Calculated properties

## In7Ni9K2Sb4 (space group R-3m)
r2SCAN+rVV10 results
density: 7.18 g/cm³
energy above competing phases: 44 meV/atom
cohesive energy: 3.70 eV/atom
states at Fermi level: 0.48 per eV per atom

## SnMgCaS4 (space group Pmc21)
HSE06 results
computed band gap: 2.0 eV

## TiTaAl2 (space group Pmmn)
r²SCAN results
volume: 16 Å³/atom

## NbAu4Sb4P7F48 (space group P1)
HSE06+D3 results
volume: 16 Å³/atom

## BeTi2Ge3Te (space group P4/nmm)
r²SCAN results
shear modulus: 42 GPa
Young's modulus: 101 GPa

## MoSn3Hg4Ag8Te8Se8 (space group C2)
HSE06 results
computed band gap: 0.4 eV

## Ga2Ge2O7 (space group C2/c), carriers: electrons
HSE06 results
electron mass in HSE06, in the lightest direction: 0.32 mₑ
electron mass in HSE06, in the heaviest direction: 0.35 mₑ
assured density-of-states mass of the electrons in HSE06: 0.33 mₑ
complexity factor of the electrons in HSE06: 1
assured complexity factor of the electrons in HSE06: 1
least vertical distance from the electrons' band to the next, near its edge, in HSE06: 2.37 eV

## cubic hafnium vanadate (space group Pa-3)
derived from HSE06, and from the study of self-trapping (r2SCAN, with the carrier's self-interaction removed), with any spin-orbit correction results
computed band gap, with any spin-orbit shift, less the depth of the self-trapped hole's level: 2.80 eV

## Ir3Cr(111) slab (space group Pm-3m)
RPBE results
adsorption energy of H by RPBE: -0.49 eV
adsorption energy of OH by RPBE: 0.00 eV
adsorption energy of H less that of OH by RPBE: -0.48 eV

## VPbO4 (space group C2/c), element: O
r2SCAN+U results
energy of a vacancy of O in a face: 2.20 eV

## Al2CdMg2BaGe2O10F2 (space group C2), carriers: electrons
HSE06 results
electron mass in HSE06, in the lightest direction: 0.41 mₑ
electron mass in HSE06, in the heaviest direction: 0.45 mₑ
assured density-of-states mass of the electrons in HSE06: 0.42 mₑ
complexity factor of the electrons in HSE06: 1
assured complexity factor of the electrons in HSE06: 1
least vertical distance from the electrons' band to the next, near its edge, in HSE06: 1.61 eV

## In2GaAlAs4 (space group I-4)
the study of doping limits (r2SCAN, against HSE06's band edges) results
p-type doping limit above the valence-band top: -0.43 eV
n-type doping limit below the conduction-band bottom: -0.68 eV